Computed values

1. Mn₇Ru (space group I4/mmm): DFT (PBEsol) magnetization M 0.12 μ_B/atom
2. RhAuCu₄ (space group Pmmm), (001) plane strained biaxially by +3%, remaining dimensions unchanged: DFT (r2SCAN) (remark: doubtful) energy relative to the unstrained structure 23.11 meV atom⁻¹
3. VCo₃Ni₂ (space group C2/m): DFT (PBEsol) (remark: doubtful) ΔH_f -0.10 eV/atom
4. CoAlF₆ (space group R3̄): DFT (r2SCAN) crystallographic density D_x 3.725 g cm⁻³, ⟨d_NN⟩ 1.817 Å, a-axis lattice constant 4.895 Å, lattice constant c 12.88 Å, mean Co-site bond distance (CN = 6) 1.908 Å
5. Mn₄PdPtNi₄ (space group P4/m): r²SCAN+rVV10 volume per atom 12.7 A^3/atom
6. LiVRhTl (space group F4̄3m): PBEsol+DMFT long-time d-shell moment in the paramagnet (maximum over sites) 0.320 Bohr magnetons, maximum equal-time d-shell moment 2.130 Bohr magnetons
7. ordered PbMg₃Se₂Te₁.₅S₀.₅ (space group Fmm2), -3% biaxial strain parallel to (001): hybrid DFT (HSE06) a-axis lattice constant 8.491 Å, lattice constant b 8.612 Å, lattice constant c 26.76 Å, crystallographic density D_x 4.381 g cm⁻³, ⟨d_NN⟩ 2.629 Å, shortest Te–neighbor distance in the first coordination shell 2.745 Å
8. Rb₂Au₆SnPb (space group R3m): DFT (r2SCAN) ΔH_f -0.22 eV/atom
9. MoCo2Cu (space group I4/mmm): hybrid DFT (HSE06) lowest ω_opt(Γ) (< 0 if imaginary) 155.7 cm⁻¹
10. Pt₅NiGeSi₂ (space group I4̄m2): DFT (r2SCAN) density of states within about 0.2 eV of the Fermi energy 0.304 states/eV per atom
11. α-tetrathiafulvalene (C₆H₄S₄), 1 GPa: rVV10 (remark: doubtful) average electron effective mass 1.36 m_0
12. Rh₇Ag (space group Fm3̄m): DFT (r2SCAN) incompressibility 251 GPa
13. CuAu-ordered GaP₀.₅As₀.₅, +2% biaxial strain parallel to (001): r²SCAN+rVV10 volume per atom 21.7 A^3/atom
14. ordered Ta₁.₅Nb₀.₅O₅ (space group Cm): r²SCAN+rVV10 calculated minimum direct band gap 2.393 eV
15. ordered YTa₀.₅Nb₀.₅Si (space group P4̄m2): DFT (PBEsol) density of states within about 0.2 eV of the Fermi energy 1.034 states/eV per atom
16. Ni2RhAl5 (space group Imm2): SevenNet-l3i5 (machine-learned potential) incompressibility 154 GPa
17. CaGaNO (space group Pca2₁): HSE06+BSE (remark: doubtful) R(589 nm) 13.69 %
18. MnRu₄Ge₃ (space group I4/mmm): DFT (PBEsol) magnetization M 0.00 μ_B/atom
19. La2WO6 (space group C2/m): M06 calculated minimum direct band gap 3.952 eV
20. ordered Mg₀.₅Zn₀.₅HfPt₂ (space group R3̄m), ε = +2.4% along [0001], all other strain components zero: DFT (r2SCAN) ⟨d_NN⟩ 2.785 Å, shortest Mg–neighbor distance in the first coordination shell 2.781 Å, maximum distance from Mg to its first-shell neighbors 2.875 Å
21. MgGaAlSe2STe (space group P1): DFT (PBEsol) (remark: doubtful) hole conductivity effective mass (directional harmonic mean) 0.459 m_0
22. ordered Hf₁.₅Zr₁.₅TaN (space group Fmmm), lattice parameters set to Zr₃Ti₃Ta₂N₂ values: HISS density of states within about 0.2 eV of the Fermi energy 0.427 states/eV per atom
23. ScSbTe (space group P4/nmm): DFT-LDA calculated band-gap energy 0.00 eV
24. CrTi₅MoN₇ (space group R3m): BEEF-vdW density of states within about 0.4 eV of the Fermi energy 0.458 states/eV per atom, spin polarisation in the vicinity of the Fermi level -0.09 %, largest local magnetic moment (spin contribution) 2.273 Bohr magnetons